DFT results

bcc Hg, (001)-oriented surface, film 5.7 angstroms in thickness
functional: r²SCAN+D3(BJ)
remark: doubtful: it includes the strain energy of another functional's geometry
surface energy: 0.37 J/m2

FeCoNi (P3m1, no. 156), (112̄0)-oriented surface, film 4.9 angstroms in thickness
functional: EAM (force field)
surface energy: 2.03 J/m2

WMo (Cmmm, no. 65), (100)-oriented surface, film 9.5 angstroms in thickness
functional: DFT-PBEsol
remark: doubtful: it includes the strain energy of another functional's geometry
surface energy: 3.93 J/m2

NbTa2O6 (P-3m1), (10-10) surface, 12.6 Å film
functional: DFT-r2SCAN
surface energy: 0.47 J/m2

AgCuNiSn (F4̄3m, no. 216), (110)-oriented surface, film 8.9 angstroms in thickness
functional: DFT-PBEsol
remark: doubtful: it includes the strain energy of another functional's geometry
surface energy: 1.04 J/m2

alpha-Ga₂O₃, (0001)-oriented surface, film 4.5 angstroms in thickness
functional: CHGNet 0.3.0+D3(BJ) (machine-learned potential)
surface energy: 0.90 J/m2

beta-PtI₂, (001)-oriented surface, film 10.0 angstroms in thickness
functional: DFT-PBEsol
surface energy: 0.47 J/m2

Pd₂GeSi (Pmn2₁, no. 31), (100)-oriented surface, film 6.9 angstroms in thickness
functional: DFT (LDA)
remark: doubtful: it includes the strain energy of another functional's geometry
surface energy: 1.44 J/m2

Mo₂Co (I4/mcm, no. 140), (101)-oriented surface, film 9.2 angstroms in thickness
functional: EAM (force field)
surface energy: 2.26 J/m2

TiGeSi (F222, no. 22), (110)-oriented surface, film 8.5 angstroms in thickness
functional: DFT-PBE
surface energy: 1.83 J/m2

PtPd2Bi3 (R-3c), (11-20) surface, 11.2 Å film
functional: DFT-PBE
remark: doubtful: it includes the strain energy of another functional's geometry
surface energy: 0.69 J/m2

fluorite-type Al₂Cu (Fm3̄m, no. 225), (110)-oriented surface, film 10.1 angstroms in thickness
functional: rSCAN
remark: doubtful: it includes the strain energy of another functional's geometry
surface energy: 1.39 J/m2

wurtzite MgTe, (101̄0)-oriented surface, film 7.9 angstroms in thickness
functional: r²SCAN+D4
surface energy: 0.40 J/m2

CoPdGeSi (P4mm, no. 99), (110)-oriented surface, film 7.0 angstroms in thickness
functional: DFT (LDA)
remark: doubtful: it includes the strain energy of another functional's geometry
surface energy: 1.31 J/m2

ScPdZnAl (F4̄3m, no. 216), (110)-oriented surface, film 11.3 angstroms in thickness
functional: DFT-PBE
surface energy: 1.19 J/m2

Nb2CN (P-6m2), (11-20) surface, 4.5 Å film
functional: DFT-PBEsol
surface energy: 3.04 J/m2